Computed values

crystal; space group; case; functional; remark; result
orthorhombic CaCo₂AsN; Cmcm, No. 63; -; r²SCAN + spin-orbit coupling; -; "magnetocrystalline anisotropy constant 0.0041 MJ/m³; E_MAE 0.0009 meV per magnetic atom"
SrY2Si3O10; P-1; neutral Y vacancy, site 2i at 0.36 0.75 0.99, Y-rich; r2SCAN; -; defect formation enthalpy ΔH_f 15.12 eV
MnInSn2S5; P21; -; r²SCAN+rVV10; -; electron effective mass m* 2.90 m_e
film of trigonal AgScSe₂(10-12) on hexagonal LiO(10-10); -; -; r²SCAN+rVV10; -; interfacial work of separation 0.36 J/m²
monoclinic titanium tin oxide (TiSnO₃); P2₁/m, No. 11; Ti-site vanadium, growth conditions most conducive to defect formation; r²SCAN+rVV10 with HSE06 band edges; further charges may be stable; "ΔE_f(q = +1) with the Fermi energy at the VBM -0.88 eV; ΔE_f(q = 0) with the Fermi energy at the VBM 0.18 eV"
tetragonal barium strontium telluride (BaSrTe₄); P4/nbm, No. 125; -; HSE06 + spin-orbit coupling; -; Seebeck coefficient S_a of the undoped material at 600 K 2 μV K⁻¹
tetragonal Ni-Cu-Al compound Ni₂CuAl; P4/mmm, No. 123; -; r2SCAN; -; lowest plasmon energy 16.53 eV
monoclinic potassium vanadium bromide (KV₂Br₈); C2/m, No. 12; -; HSE06; -; calculated energy gap 0.53 eV
Hf₂Ga on top of In₂AsP(001); -; -; r2SCAN; -; interface energy per unit area -0.15 J/m²
rhombohedral lutetium tantalum chloride (LuTa₆Cl₁₈); R-3, No. 148; -; HSE06; -; calculated energy gap 0.68 eV
rhombohedral LaAlO3; R-3c; vacancy of O next to interstitial H; PBE0; the atom fills the vacancy; (+/3+) charge transition level above the VBM 2.19 eV
orthorhombic platinum fluoride (PtF₄); Fdd2, No. 43; -; r2SCAN; -; "Pt a-axis RMS displacement at 298 K 0.080 Å; √⟨u_b²⟩ of Pt at 298 K 0.079 Å; rms vibrational amplitude of platinum in the c direction at 298 K 0.096 Å; F a-axis RMS displacement at 298 K 0.125 Å; √⟨u_b²⟩ of F at 298 K 0.123 Å; rms vibrational amplitude of fluorine in the c direction at 298 K 0.120 Å"
orthorhombic yttrium rhodium sulfide (Y₆RhS₄); Cmcm, No. 63; -; r2SCAN; -; "principal component of the electric field gradient at the rhodium site -13.1 ×10²¹ V/m²; EFG asymmetry parameter η at the Rh site 0.57"
tetragonal yttrium iron iridium silicide (Y₂FeIrSi₂); P-4m2, No. 115; -; r2SCAN; -; "principal component of the electric field gradient at the iron site -0.78 ×10²¹ V/m²; EFG asymmetry parameter η at the Fe site 0.41; principal component of the electric field gradient at the iridium site 7.76 ×10²¹ V/m²; EFG asymmetry parameter η at the Ir site 0.07"
CsHgBr2; I-42m; -; r²SCAN+rVV10; -; "absolute value of eQV_zz/h at the mercury nucleus 323 MHz; highest pure quadrupole resonance frequency of mercury 164 MHz"
rhombohedral thulium uranium oxide (Tm₆UO₁₂); R-3, No. 148; Tm antisite on the U site (Tm(U)), growth conditions most conducive to defect formation; r²SCAN with HSE06 band edges; -; midgap formation energy 2.84 eV
beta-TeO₃; -; Te-site Nb (Nb(Te)); r²SCAN with HSE06 band edges; -; "(−/0) charge transition level above the VBM 1.21 eV; (−/0) charge transition level below the CBM 1.72 eV"
monoclinic Y-Pd-Zn compound Y₈PdZn₂; C2/m, No. 12; -; r2SCAN; -; "density of states at the Fermi energy 0.69 per eV per atom; unrenormalized Sommerfeld coefficient γ_0 17.8 mJ/(mol K²)"
Zn(0001) on Al2O3(100) (β-gallia structure); -; -; r²SCAN+rVV10; -; interfacial distance 3.05 Å
monoclinic lanthanum copper sulfide (LaCuS₂); P2₁/c, No. 14; La-site Zr (Zr(La)); DD-RSH-CAM; further charges may be stable; "(0/+) charge transition level above the VBM 1.85 eV; (0/+) charge transition level below the CBM 0.61 eV; (−/0) charge transition level above the VBM 2.35 eV; (−/0) charge transition level below the CBM 0.11 eV"
orthorhombic Y-Au-In compound Y₆AuIn₅; Cmmm, No. 65; Au-197 Moessbauer spectrometry; r2SCAN; -; "quadrupolar splitting for Au 0.25 mm/s; principal component of the electric field gradient at the gold site 2.12 ×10²¹ V/m²; EFG asymmetry parameter η at the Au site 0.91"
Fr2AuBr; R-3m; -; r²SCAN+rVV10; -; "principal component of the electric field gradient at the gold site 0.136 ×10²¹ V/m²; EFG asymmetry parameter η at the Au site 0.00; absolute value of eQV_zz/h at the gold nucleus 1.80 MHz; highest pure quadrupole resonance frequency of gold 0.898 MHz"
CaCu2S2; P-3m1; -; GW (G0W0 from r²SCAN); -; calculated energy gap 2.46 eV
film of hexagonal SrAg₅(0001) on rhombohedral Al₆Ge₅(10-11); -; -; r²SCAN+rVV10; this method failed a lab check: work of separation; interfacial work of separation 1.58 J/m²
Na2Ga2GeS6; Fdd2; electrons; r²SCAN + spin-orbit coupling; -; absolute Seebeck coefficient S(T = 300 K) at doping level N = 1e+21 cm⁻³ -45 μV K⁻¹
film of hexagonal CuS(0001) on orthorhombic AlInN₂(010) [wurtzite (10-10)]; -; -; r²SCAN+rVV10; -; "shortest distance across the interface 2.01 Å; interfacial dipole energy 0.85 eV"
tetragonal Cr-Rh-Cu compound CrRh₅Cu₂; I4/mmm, No. 139; -; r²SCAN + spin-orbit coupling; -; "magnetocrystalline anisotropy constant -0.15 MJ/m³; E_MAE -0.099 meV per magnetic atom"
hexagonal zirconium gold aluminum silicide (Zr₃AuAl₃Si₂); P-62m, No. 189; -; r2SCAN; -; "absolute value of eQV_zz/h at the gold nucleus 36.3 MHz; highest pure quadrupole resonance frequency of gold 18.2 MHz"
Fe₃Ge on top of CdSe(000-1); -; -; r2SCAN; -; interface energy per unit area 0.96 J/m²
V2CoPt8; C2/m; -; r2SCAN; -; absolute value of eQV_zz/h at the cobalt nucleus 41.1 MHz
In2Sn3S7; P21/m; holes; r²SCAN + spin-orbit coupling; The undoped crystal's own electrons and holes change the coefficient by 10 μV/K or more up to 10¹⁸ per cm³ at 600 K and up to 10¹⁹ at 900 K, and the second set's often at heavier doping and lower temperature too. Those values hang on the gap, and on giving electrons and holes the same relaxation time. r2SCAN usually makes a gap too narrow. HSE06 gives these bands a gap of 1.02 eV; absolute Seebeck coefficient S(T = 600 K) at doping level N = 1e+21 cm⁻³ 63 μV K⁻¹
orthorhombic Mg-Ir-Pt compound MgIrPt₂; Cmmm, No. 65; -; r2SCAN; -; "absolute value of eQV_zz/h at the iridium nucleus 224 MHz; highest pure quadrupole resonance frequency of iridium 112 MHz; principal component of the electric field gradient at the platinum site 10.6 ×10²¹ V/m²; EFG asymmetry parameter η at the Pt site 0.59"